Computed values

According to rev-vdW-DF2, a (100) film of Hf2TaSi2 (about 14 Å thick (on the ordered crystal's own axes), with Nb for the outermost Hf) has a work function Φ of 4.54 eV. At the HLE17 level, antifluorite K₂O shows a theoretical bandgap energy of 3.17 eV. According to SG4, the (1 1 0) surface of CuNb₅ [P4/mmm] (thickness t = 9.3 Å) has a density of electronic states g(E) within roughly 0.2 eV on either side of the Fermi level of 1.107 states/eV per atom. According to HISS, the (100) surface of Fr2AgAuCl6 [I4/mmm] (3.6 Å film) has an ionisation energy of 7.59 eV. At the PBEsol level, Al₆Co₂Ni₃Ru [Pmm2] shows an incompressibility of 185 GPa. According to rVV10, substitutional indium on the aluminum site (InAl) in AlPtU [P-62m] (on 1 of 9 sublattice sites) has a density of electronic states g(E) within roughly 0.4 eV on either side of the Fermi level of 1.605 states/eV per atom, a near-EF spin polarization of 62.56 %, a net spin magnetisation per cell of 18.41 Bohr magnetons and a largest atomic spin magnetic moment of 1.844 Bohr magnetons. According to PBEsol, substitutional barium on the cesium site (BaCs) in CdCeCsSe₃ [Cmcm] (on 1 of 6 sublattice sites) (remark: doubtful: the moment doesn't fit the electron count, so bands are partly filled on this k-mesh) has a net spin magnetisation per cell of 6.75 Bohr magnetons and a largest atomic spin magnetic moment of 1.042 Bohr magnetons. According to r2SCAN, Cu2HfS2Se [C2/m] has a formation energy per atom of -0.98 eV/atom. At the PBEsol level, a neutral O vacancy (next to 1 Mo) in TiV2MoO10 [P4] (28-atom cell) (remark: doubtful: the moment doesn't fit the electron count, so bands are partly filled on this k-mesh) shows a theoretical largest energy gap near the Fermi level of 0.691 eV and a theoretical electronic gap between occupied and empty levels of 0.000 eV. At the HSE12 level, the (0 0 1) surface of In₂O₅Sn [Cmcm] (thickness t = 10.5 Å) shows an ionisation energy of 7.96 eV. According to PET-OMAD-S (machine-learned potential), AuBa₄PSTe [Pm] has a cell volume per atom of 35.9 A^3/atom. At the r2SCAN level, a neutral vacancy on the oxygen sublattice (VO) (site 2 of 3) in O₅Ta₂ [Cmmm] (28-atom simulation cell) shows a theoretical largest energy gap near the Fermi level of 1.735 eV and a theoretical electronic gap between occupied and empty levels of 0.932 eV. Measurements on O5Ta2 (phase not stated) find a band gap of 4.0 eV (n-type). At the r2SCAN level, the neutral hydrogen interstitial (Hᵢ) in AuBa₂P [R-3m] (28-atom cell, μi = μi(pure element)) (remark: doubtful) shows a defect formation enthalpy ΔHf of -0.10 eV. At the AM05 level, a neutral vacancy on the calcium sublattice (VCa) in CaCo₄La [F-43m] (24-atom simulation cell) shows a density of electronic states g(E) within roughly 0.4 eV on either side of the Fermi level of 1.338 states/eV per atom, a near-EF spin polarization of -66.48 %, a net spin magnetisation per cell of 18.22 Bohr magnetons and a largest atomic spin magnetic moment of 1.521 Bohr magnetons. At the HSE12s level, As₄Hf₂Pd₄Ti [P1] shows a theoretical electronic gap between occupied and empty levels of 0.000 eV. At the HSE06 level, the (1 0 0) surface of AlCCo₂Y [Cmcm] (thickness t = 7.6 Å) shows a theoretical bandgap energy of 0.00 eV.